Calculated properties

At the r2SCAN meta-GGA level, CaZnBiSb [I4/mmm] shows a C33 of 52.95 GPa, a C44 of 15.57 GPa, a ν_VRH of 0.289, an isotropic aggregate VP of 3.207 km/s, an aggregate shear-wave velocity VS of 1.748 km/s and an elastic Debye temperature θD of 193.7 K.
According to MACE-MPA-0 (machine-learned potential), Pd₆Pt [C2/m] has a frequency of the lowest Γ-point optical mode (negative values denote imaginary frequencies) of 87.35 cm-1.
At the r2SCAN meta-GGA level, Mn₇CuN₂ [P4/mmm] shows a calculated electronic band gap of 0.0 eV.
According to r²SCAN+rVV10, GeAs2Te4 [R-3m] (R-3m order with 20% unlike pairs) has a calculated electronic band gap of 0.0 eV.
According to DFT (PBEsol), BaBiCuS₃ [Cmcm] (remark: doubtful) has a conduction-band effective mass of 0.38 m₀.
According to HSE06 hybrid DFT, Zr₄PdPtNi₂Si₄ [Pm] has a calculated direct band gap of 1.061 eV and a hole effective mass (harmonic mean over directions) of 0.667 m₀.
According to r²SCAN+rVV10, Hf₃Rh₅ [Pbam] (remark: doubtful: it includes the strain energy of another functional's geometry) has a formation enthalpy of -1.0 eV/atom.
According to r2SCAN meta-GGA, PbSi₄C₄Sn [Cm] has a density of electronic states g(E) within roughly 0.2 eV on either side of the Fermi level of 0.144 states/eV per atom.